1. GeSe2O6 (space group P21/c), chlorine incorporated on the oxygen sublattice, site 4e at 0.29 0.71 0.59: HSE06 (+/0) donor level above the valence band 2.85 eV, (+/0) donor level below the conduction band 2.98 eV, (0/-) acceptor level above the valence band 4.08 eV, (0/-) acceptor level below the conduction band 1.75 eV
2. Co0.5Ni1.5MnGa (space group Fm-3m), random substitutional alloy: r2SCAN ΔHf -0.38 eV/atom
3. Sc2Ge3 (space group Immm), (101) surface plane, outermost layer Ge, subsurface Sc: r2SCAN work function φ 4.32 eV
4. Lu3B5O12 (space group Pmna), beryllium incorporated on the boron sublattice, site 8i at 0.2 0.47 0.85: r2SCAN with HSE06 band edges (remark: further charges may be stable) (0/-) acceptor level above the valence band 1.36 eV, (0/-) acceptor level below the conduction band 5.81 eV
5. beta-MoSi2 (space group P6222), (10-11) surface, ending in half a plane of Si over Si: r2SCAN work function φ 4.65 eV; vs observed: MoSi2 (I4/mmm): work function = 4.73 eV
6. 3R-MoSe2, nitrogen incorporated on the selenium sublattice, site 3a at 0 0 0.25, in the growth that favours it most: r2SCAN+rVV10 with HSE06 band edges formation energy at the VBM for charge state 0 1.63 eV, formation energy at the VBM for charge state -1 1.78 eV
7. Ti2PbO6 (space group C2/m), native oxygen interstitial: HSE06 (+/0) donor level above the valence band 2.05 eV, (+/0) donor level below the conduction band 0.17 eV
8. ordered Ga1.5Al0.5O3 (space group R-3), nitrogen incorporated on the oxygen sublattice, site 18f at 0.0 0.3 0.38: r2SCAN with HSE06 band edges (remark: further charges may be stable) PL FWHM (300 K, electron capture, initial charge 0) 0.70 eV
9. Ag3RbTe2 (space group C2/m), (111) surface plane, outermost layer Ag, subsurface Te, from the bulk band edges: HSE06 ionization potential (IP) 4.45 eV
10. Y2Mo4O15 (space group P21/c), (010) surface, ending in O over O, O, Mo, O and O: r2SCAN surface energy 0.56 J m⁻²
11. beta-Ga2O3 (space group C2/m), Hf on Ga's site next to S on O's site: HSE06 metastable (4+/3+) transition level above the valence band 0.32 eV, metastable (4+/3+) transition level below the conduction band 3.86 eV, metastable (3+/2+) triple donor level above the valence band 1.84 eV, metastable (3+/2+) triple donor level below the conduction band 2.34 eV, metastable (2+/+) double donor level above the valence band 0.75 eV, metastable (2+/+) double donor level below the conduction band 3.44 eV
12. ordered Cd0.5Zn0.5S (space group Pna21), vacancy on the cadmium sublattice: HSE06 (2+/0) transition level above the valence band 0.79 eV, (2+/0) transition level below the conduction band 1.89 eV, (0/2-) transition level above the valence band 1.07 eV, (0/2-) transition level below the conduction band 1.62 eV
13. Ni3P (space group I-4), (110) surface, ending in 2 Ni over NiP: r2SCAN work function φ 4.82 eV
14. HfZrAu2 (space group P4mm): r2SCAN calculated bandgap 0.00 eV
15. ZrS2 (space group R-3m), P on S's site, site 6c at 0 0 0.38: DD-RSH-CAM (remark: further charges may be stable) (+/-) transition level above the valence band 0.77 eV, (+/-) transition level below the conduction band 1.05 eV
16. Sc2KF7 (space group Cmmm), zinc incorporated on the scandium sublattice: r2SCAN with HSE06 band edges (remark: further charges may be stable) no-phonon line energy for electron trapping by the defect in charge state 0 5.35 eV, lattice relaxation energy for electron capture by the 0 charge state 2.57 eV, mean phonon energy Eph for capture of an electron by the 0 charge state 59 meV, Huang–Rhys factor (lower bound) for electron capture in the 0 charge state 43.7, classical NMP barrier (e⁻ capture, initial charge state 0) 0.75 eV, luminescence peak if a centre of charge 0 captures an electron radiatively 2.78 eV
17. zircon-type CrYO4, (101) surface plane, outermost layer Y, subsurface 2 O: r2SCAN Δz of surface Y (positive away from the slab center) -0.40 Å
18. Be2SnGeP4 (space group I-4), interstitial H, in the growth that favours it most: r2SCAN with HSE06 band edges formation energy at the VBM for charge state +1 0.98 eV, formation energy at the VBM for charge state 0 2.47 eV, formation energy at the VBM for charge state -1 3.60 eV
19. In3Te4 (space group R-3m): r2SCAN+rVV10 calculated electronic band gap of a single layer 0.00 eV
20. chalcopyrite ZnGeP2 (space group I-42d), iron incorporated on the zinc sublattice, in the growth that favours it most: r2SCAN with HSE06 band edges defect formation energy E^f for a mid-gap Fermi level 1.12 eV
21. ZnCd2Te2Se (space group Cmc21), antisite cadmium on the zinc sublattice, in the growth that favours it most: r2SCAN+rVV10 with HSE06 band edges formation energy at the VBM for charge state 0 -0.05 eV
22. TiMnO4 (space group P21/c), (10-1) surface plane, outermost layer 2 O, subsurface MnTi, from the bulk band edges: HSE06 ionization potential (IP) 8.59 eV
23. BaGaBO3F2 (space group P63/m), (0001) surface plane, outermost layer GaBO3, subsurface F, from the bulk band edges: HSE06 electron affinity (EA) 1.37 eV
24. ZrPO4F (space group C2/c), antisite oxygen on the fluorine sublattice: r2SCAN with HSE06 band edges (remark: further charges may be stable) PL FWHM (300 K, electron capture, initial charge 0) 0.83 eV